DFT results

At the LDA level, MnN$_{2}$Sn (P3m1) shows a net magnetic moment of 0.46 μB per atom.